Crystal & Space group & Case & Theory & Cleaving energy [J m-2] \\
\hline
Ti$_{2}$Sn$_{2}$SSe$_{7}$ & Cm & 2D sheet, 1 layer & r2SCAN+D3(BJ) & 0.34 \\